Computed values

Compound & Symmetry & Case & Functional & Remark & Result \\
\hline
FeNb2Te5S & Cm & - & rVV10 & doubtful: the cell and its end members may not have kept one structure & FeNb$_{2}$S$_{6}$–FeNb$_{2}$Te$_{6}$ mixing energy (C2/m endmembers as reference) 25.46 meV atom⁻¹ \\
Ge$_{2}$MnSe$_{4}$ & No. 166 & tantalum-for-manganese substitution, 1 in 4 & PBEsol & - & near-Fermi-level density of states (DOS, window half-width ≈ 0.4 eV) 0.357 states/eV per atom; degree of spin polarisation around E$_{F}$ 36.54 %; net magnetic moment of the simulation cell (spin only) 11.43 μB; highest spin moment of any atom 4.109 μB \\
Pt$_{2}$AgSe$_{4}$ & No. 141 & - & r²SCAN+SOC & - & near-Fermi-level density of states (DOS, window half-width ≈ 0.4 eV) 0.471 states/eV per atom \\
Sc$_{4}$FeGa$_{3}$ & No. 123 & (110) slab, 4.5 Å film & r²SCAN+rVV10 & - & electron work function 3.50 eV \\
Pb2PdCl6 & P21/c & (001) surface, 8.1 Å film & HISS+SOC & - & conduction band minimum below the vacuum level 4.26 eV \\
Ba$_{2}$AgSbO$_{6}$ & No. 87 & (100) slab, 11.2 Å film & r²SCAN+D4 & - & conduction band minimum below the vacuum level 5.43 eV \\
Mg5ZnO6 & P4/mmm & - & optPBE-vdW & - & computed maximum gap around the Fermi energy 2.808 eV; computed energy gap between occupied and unoccupied states 2.808 eV \\
ordered Hg$_{0.4}$Zn$_{0.6}$Se$_{0.8}$Te$_{0.2}$ & No. 44 & (010) slab, 8.4 Å film & r2SCAN & - & ionization energy 5.04 eV \\